According to r2SCAN-D4//ωB97X-D3(BJ), the gas-phase dissociative electron attachment e⁻ + AuMe2(PMe3) → AuMe2⁻ + PMe3 (remark: not checked against measurements) has a thermochemical threshold at 0 K of -1.26 eV.
At the DFT (r2SCAN) level, a Ga atom (bonded to 4 O; 3.99 Å from the defect) at interstitial H (charge +1; as a hydroxyl; nearest metals Ga at 2.3 Å, Ga at 2.3 Å, Ga at 2.8 Å, Ga at 2.8 Å and Ga at 3.2 Å) in amorphous Ga2O3 (remark: not checked against measurements; a learned potential made the glass; without the cell's charged background, about 0.2 eV higher per unit of positive charge; with the core hole its sign may differ) shows a ΔEB(Ga 1s, initial state) with respect to the pristine-film Ga average of 0.64 eV and a defect-induced initial-state shift in the Ga 1s binding energy of the same atom of 0.13 eV.
According to optB88-vdW//rev-vdW-DF2, CH2CCH* → CHCCH* + H* on the Si-terminated CoSi2(111) surface (remark: the same calculation in rev-vdW-DF2 missed its lab check) has an activation energy (Ea) relative to the adsorbed reactant state of 1.46 eV.
At the r2SCAN-D4//ωB97X-D3(BJ) level, the gas-phase dissociative ionization e⁻ + WO2I → WOI + O⁺ + 2 e⁻ (remark: not checked against measurements) shows a thermochemical threshold at 0 K of 21.01 eV.